crystal, space group, system, functional, remark, result, expt.
Cu3Au-type PtCu₃, -, "Sc atom occupying a Cu lattice site, 1/24 substitution", r²SCAN, -, a-axis lattice constant 3.706 Å; mean dopant–neighbour distance over the 12 closest atoms 2.681 Å; per-atom volume change ΔV/V_0 1.890 %, -
L12 TiPt₃, Pm3̄m, "As atom occupying a Pt lattice site, 1/24 substitution", HSE, -, energy of substitution 3.08 eV, -
SrPb₂Sn₃Se₉, C2, -, MACE-MPA-0 (machine-learned potential), doubtful: it relaxed to a cell whose proportions differ from the given one's by over 8%, ΔH_f -0.49 eV atom⁻¹, -
Zr₄N₃, P1̄, "Mo atom occupying a Zr lattice site (5-fold site), 1/16 substitution", r2SCAN+SOC, doubtful: it includes the strain energy of another functional's geometry, energy of substitution 3.11 eV, -
diniobium trioxide (Nb₂O₃), R3̄, "(0001) facet, slab thickness = 9.6 Å", HSE, -, calculated E_gap 0.88 eV, -
InGaN2, Pm, "Si substituting for Ga (site 2 of 3), 1 in 6", PBEsol+D3(BJ), doubtful: it includes the strain energy of another functional's geometry, energy of substitution -0.80 eV, -
MgHfPtZn, F4̄3m, "(110) facet, slab thickness = 6.8 Å", r²SCAN, -, surface energy σ 1.51 J/m², -
NbVMn₂, P4/mmm, "(110) facet, slab thickness = 6.2 Å", r²SCAN, doubtful, magnetic moment 0.58 μB/atom, -
La₂RuNi₃Si₄, P4̄m2, "neutral Si-on-Ni antisite (4-fold site), 30 atoms/cell", HSE, -, N(E) within ~0.4 eV of E_F 0.371 states/eV per atom, -
Y₂Sc₃InN₆, P2/m, "neutral N vacancy (next to 2 Sc and 4 Y), 24 atoms per supercell, pure elements as reference", BLYP, doubtful: it includes the strain energy of another functional's geometry, formation energy E_f 4.28 eV, -
YPd₂Al, P6₃/mmc, "Cd atom occupying an Al lattice site, 1/8 substitution", HSE, -, N(E) within ~0.4 eV of E_F 0.465 states/eV per atom, -
ScHfRhZn, P4mm, -, r2SCAN+SOC, -, cell volume per atom 17.6 Å³/atom, -
GeSi2C3, Cm, "neutral Ge-on-C antisite (site 1 of 3), 54-atom cell", HSE, -, largest displacement magnitude among host-lattice atoms 0.341 Å, -
Yb₅Ag₃, Fmmm, -, MGGAC, -, N(E) within ~0.4 eV of E_F 0.582 states/eV per atom, -
PtCd4, I4/m, -, PET-OMat-S (machine-learned potential), -, Voigt–Reuss–Hill shear modulus 19.22 GPa; VRH Young's modulus 53.30 GPa; C11 99.92 GPa; C12 60.34 GPa; C13 74.04 GPa; C33 91.04 GPa, -
Mg₅Sn₂, Ibam, "(010) facet, slab thickness = 14.1 Å", r2SCAN+rVV10, doubtful, N(E) within ~0.2 eV of E_F 0.425 states/eV per atom, -
Nb₅Mo₄Ru, P4/mmm, "(110) facet, slab thickness = 9.0 Å", GAM, -, N(E) within ~0.2 eV of E_F 0.875 states/eV per atom, -
HfTi2N2, Immm, "(100) surface, 6.2 Å film", r²SCAN, -, calculated E_gap 0.00 eV, -
Cd₃Hg₃S₂Te₄, Pm, "Cl atom occupying a Te lattice site (site 3 of 4), 1/8 substitution", r²SCAN, -, a-axis lattice constant 7.773 Å; lattice constant b 4.499 Å; cell parameter along the c axis 11.02 Å; mean dopant–neighbour distance over the 4 closest atoms 2.977 Å; per-atom volume change ΔV/V_0 0.102 %, -
CoNiCuAl₃, P4mm, -, HSE, -, N(E) within ~0.2 eV of E_F 0.259 states/eV per atom; spin polarization near the Fermi level -17.07 %; largest local magnetic moment (spin contribution) 1.130 μB, -
Zr₅Sb₃, P6₃/mcm, -, HSEsol, -, N(E) within ~0.4 eV of E_F 0.699 states/eV per atom, -
Pd₆Bi₅AsSb₂, P1, intermediate pair configuration, GGA-PBEsol, -, a-axis lattice constant 7.929 Å; lattice constant b 8.185 Å; cell parameter along the c axis 11.84 Å; shortest As–As distance 3.839 Å, -
RhPd₃Te₆, R3, "Br atom occupying a Te lattice site (site 2 of 2), 1/18 substitution", PET-OMat-S (machine-learned potential), -, energy of substitution 0.04 eV, -
Ir₃Si₂, P3̄m1, "(112̄0) facet, slab thickness = 4.0 Å", PET-OMat-S (machine-learned potential), -, surface energy σ 2.17 J/m², -
HP-bismuth trioxide, -, "As atom occupying a Bi lattice site (3-fold site), 1/16 substitution", HSE, "doubtful: the cells may differ in a second way, such as a distortion that only some of them made, so their differences needn't come from the stated change", calculated largest gap near E_F 2.964 eV; calculated energy gap between occupied and unoccupied states 2.964 eV, "undoped Bi2O3 (α, P21/c): band gap = 2.84 eV (powder)"
Ag₃Cu₇, R3̄m, -, GGA-PBEsol, -, N(E) within ~0.4 eV of E_F 0.290 states/eV per atom, -
Zr4CN3, P4/mmm, "(110) surface, 4.6 Å film", r2SCAN+D3(BJ), -, work function φ 2.55 eV, -
CdI2-type zirconium(IV) telluride, -, -, OFR2, -, N(E) within ~0.4 eV of E_F 0.297 states/eV per atom, -
TaSi3C4, P3m1, "N substituting for C (site 3 of 4), 1 in 16", r²SCAN, "doubtful: the average over energy may be far from the value at the Fermi level itself, and can even change the other way", N(E) within ~0.4 eV of E_F 0.271 states/eV per atom, -
Ag₃AsSe₄, Pmn2₁, -, evGW0@r2SCAN, -, calculated E_gap 0.80 eV, -
TiMo₅Ge₂, P4̄m2, "neutral Ge-on-Mo antisite (next to 2 Ti), 32 atoms per supercell, pure elements as reference", r²SCAN, -, formation energy E_f 1.80 eV, -
MoNiAs, P6̄2m, "(101̄0) facet, slab thickness = 20.6 Å", DFT-LDA, -, N(E) within ~0.2 eV of E_F 0.774 states/eV per atom, -